We ran PBEsol0 on YAlO3 (R-3c) and found that its theoretical minimum direct band gap is 7.481 eV.
When a freestanding sheet of InGaSSe is calculated with GGA-PBEsol, the hole effective mass mh* harmonically averaged over directions is 0.275 mₑ.
We ran GGA-PBE on ordered Si0.5Ge0.25Sn0.25 (#160) (-1% uniaxial strain along [0001]) and found that its density of states within about 0.2 eV of the Fermi energy is 0.054 states/eV per atom.
In experiments on Tl (P63/mmc), the density is 11.8 g/cm³ (298 K) and a = 3.457, c = 5.525 Å (α, A3). We ran GGA-PBE on hcp Tl and found that its density is 10.92 g/cm³, its mean NN distance is 3.462 Å, its lattice constant a is 3.600 Å, its unit cell dimension c is 5.538 Å and its average Tl-site bond length (12 nearest neighbors) is 3.531 Å.
When In2GaAlN4 (#6) (+1.8% shear strain between [001] and [010]) is calculated with GGA-PBE, the energy relative to the unstrained structure is 0.946 meV per atom and the shear component of the stress tensor is 1.259 GPa.
When CrTaO4 (#63) is calculated with SevenNet-0 (machine-learned potential), the volume is 13.3 Å3/atom.
When GeSiC2 (P-4m2) is calculated with GGA-PBE, the formation energy is 0.11 eV atom⁻¹.
When a freestanding sheet of SnBi2Te4 is calculated with DFT-LDA, the electron band mass is 0.09 mₑ.
When HfNb4C5 (#166) (+2.4% biaxial strain in the (0001) plane) is calculated with GGA-PBE, the energy relative to the unstrained structure is 22.61 meV per atom and the mean in-plane stress (negative in compression) is 12.98 GPa.
When ordered Sn0.25Si0.75O2 (#160) is calculated with rigid-ion Morse (force field), the volume is 19.6 Å3/atom.
We ran HSE06 hybrid DFT on Al5BP6 (P3m1) and found that its theoretical minimum direct band gap is 1.645 eV.
When La4Zr3O12 (#148) is calculated with GGA-PBEsol, the lattice constant a is 5.805 Å, the unit cell dimension c is 26.39 Å, the density is 6.606 g/cm³, the mean NN distance is 2.139 Å, the minimum distance from Zr to its nearest neighbors is 2.048 Å and the longest Zr bond length in the first coordination shell is 2.160 Å.